crystal; space group; case; functional; remark; result
abstraction IrCl3(g) + H(g) → IrCl2(g) + HCl(g); -; -; transition-state theory with Eckart tunneling on CCSD(T)//ωB97X-D3(BJ); "not checked against measurements; in ωB97M-V at 300 °C it's limited by collisions, so only an upper bound; overstated, as the saddle lies below the reactants; strong spin-orbit coupling is left out; its basis overbinds saddles with such heavy atoms, so the barrier is probably too low"; "log₁₀ of the rate coefficient in cm³ molecule⁻¹ s⁻¹ at 100 °C in the high-pressure limit -8.7; log₁₀ of the rate coefficient in cm³ molecule⁻¹ s⁻¹ at 200 °C in the high-pressure limit -8.6; log₁₀ of the rate coefficient in cm³ molecule⁻¹ s⁻¹ at 300 °C in the high-pressure limit -8.6; log₁₀ of the rate coefficient in cm³ molecule⁻¹ s⁻¹ at 400 °C in the high-pressure limit -8.5"
amorphous In-Zn-O with In:Zn = 1:5; -; O atom (bonded to 1 In and 3 Zn at 1.94 to 2.17 Å) (the higher in coupling of 2 such), defect-free, quenched sample 1; r²SCAN; "such values missed their lab check; a learned potential made the glass"; "NQCC C_Q for ¹⁷O 2.69 MHz; EFG tensor asymmetry 0.84"
the aqueous cleavage of the Ge-O bond of GeCl(OH)2-OGeH3 (a cluster model of GeO2) by F⁻; -; 3 further explicit waters, etchant at 1 mol/L, associative path; ωB97M-V/SMD//B3LYP-D4; this method missed its lab check; "electronic energy of the adduct (third intermediate) referenced to the infinitely separated reactants -64.1 kJ/mol; relative electronic energy of TS4 (Ge–O bond breaking, separated reactants set to zero) -52.3 kJ/mol; ΔE_elec of the product complex vs. separated reactants -86.9 kJ/mol"
reaction AlH(CH3)2* + NiCl2* → AlH(CH3)2Cl* + NiCl* on the Al/Ni-terminated NiAl(110) surface; -; -; harmonic transition-state theory on rev-vdW-DF2; "this method missed its lab check on barriers; only an estimate, as no saddle converged; further bonds break past the saddle"; "log10 k_fwd (s⁻¹ per site, unit coverages) at 200 °C 0.6; log10 k_fwd (s⁻¹ per site, unit coverages) at 300 °C 2.6; log10 k_fwd (s⁻¹ per site, unit coverages) at 400 °C 3.9; log10(k_rev/s⁻¹) at 300 °C, per site at unit coverages 7.6"
SrNi2Ge; P63/mmc; -; LAK; not checked against measurements; "ρ₀λ product along a (constant mean free path approximation) 7.54 ×10⁻¹⁶ Ω m²; ρ₀λ product along c (constant mean free path approximation) 97.0 ×10⁻¹⁶ Ω m²; ρλ averaged over directions at constant λ 10.9 ×10⁻¹⁶ Ω m²"
tellurium-I; -; substitutional Ge impurity (Ge_{Te}); DD-RSH-CAM; -; "nearest-neighbour Ge–Te distance, charge state -2 2.76 Å; Δr(Ge) from the lattice site, q = -2 0.15 Å"
a-InGaZnO (In:Ga:Zn = 3:1:2); -; "Ga atom (neighbours O at 1.83, 1.84, 1.84 and 1.91 Å; nearest metal Zn at 3.03 Å; 2.52 Å from the defect) at interstitial H (charge +1; as a hydroxyl; nearest metals Zn at 2.2 Å, Ga at 2.5 Å, Ga at 2.8 Å, Zn at 2.8 Å and In at 3.0 Å)"; r2SCAN ΔSCF; "not checked against measurements; a learned potential made the glass; without the cell's charged background, about 0.2 eV higher per unit of positive charge"; Ga 2p XPS binding energy shift vs. the mean over Ga atoms in the defect-free film 0.24 eV
H adlayer on the Rh(111) surface; -; 1.01 nm² cell; rev-vdW-DF2; -; "Φ at 1.0 adsorbates per nm² 5.44 eV; average net Bader charge on each adsorbate at 1.0 nm^-2 -0.17 e; Φ at 4.0 adsorbates per nm² 5.47 eV; average net Bader charge on each adsorbate at 4.0 nm^-2 -0.17 e; Φ at 6.0 adsorbates per nm² 5.48 eV; average net Bader charge on each adsorbate at 6.0 nm^-2 -0.16 e"